{"formula": "BiSb3SeTe5", "sg": "Cm", "case": "sheet, 1 layer", "xc": "rev-vdW-DF2", "remark": "doubtful", "ionization energy [eV]": 5.2}
{"formula": "CaTiSb2", "sg": "R3m, no. 160", "case": "(11-20) slab, 6.0 Å thick layer", "xc": "MGGAC", "ionization energy [eV]": 3.6}
{"formula": "GaAl2B2As5", "sg": "R3m, no. 160", "case": "(11-20) slab, 7.5 Å thick layer", "xc": "DFT-PBEsol", "ionization energy [eV]": 5.2}
{"formula": "Ba2SeTe", "sg": "Pmmn, no. 59", "case": "(010) slab, 10.2 Å thick layer", "xc": "DFT-HSE06", "ionization energy [eV]": 4.6}
{"formula": "NaCdSbS3", "sg": "C2/c, no. 15", "case": "(110) slab, 8.5 Å thick layer", "xc": "SOGGA", "ionization energy [eV]": 4.7}
{"formula": "TiSn4S8Se2", "sg": "C2/m, no. 12", "case": "2D sheet, 1-layer slab", "xc": "r²SCAN+D3(BJ)", "ionization energy [eV]": 6.4}
{"formula": "RbNbCl6", "sg": "R-3m, no. 166", "case": "(11-20) slab, 9.6 Å thick layer", "xc": "r²SCAN+rVV10", "ionization energy [eV]": 7.7}
{"formula": "LiBiF4", "sg": "I41/a, no. 88", "case": "(101) slab, 9.6 Å thick layer", "xc": "DFT-PBEsol", "ionization energy [eV]": 6.9}